Simulation summary

tetragonal CsTlGeI4 [I4mm]
functional: r²SCAN+rVV10
occupied Ge 4s band centre relative to the VBM: -7.22 eV
number of electrons in occupied 4p states per Ge atom: 2.0
number of electrons in occupied 5p states per I atom: 5.3
occupied I 5p band centre relative to the VBM: -2.25 eV

cubic Fr2BiCuCl6 [Fm-3m]
functional: r²SCAN+rVV10
occupied Cl 3p band centre relative to the VBM: -3.69 eV

KLiSiAs2 [C2/m]
functional: r2SCAN
occupied As 4p band centre relative to the VBM: -2.78 eV

orthorhombic Ba2CdPaS5 [Cmc2_1]
functional: r²SCAN+rVV10
occupied Pa 5f band centre relative to the VBM: -1.22 eV
number of electrons in occupied 3p states per S atom: 5.0
occupied S 3p band centre relative to the VBM: -3.23 eV

monoclinic Tl2Mn3Cl8 [C2/m]
functional: r²SCAN+U+rVV10
occupied Cl 3p band centre relative to the VBM: -2.51 eV

trigonal CsYVCl6 [P312]
functional: r²SCAN+U+rVV10
occupied Cl 3p band centre relative to the VBM: -3.46 eV

monoclinic NaAgPuS3 [P2_1/m]
functional: r2SCAN
occupied S 3p band centre relative to the VBM: -2.32 eV

CsPaS3 [Pm-3m]
functional: r²SCAN+rVV10
occupied S 3p band centre relative to the VBM: -1.89 eV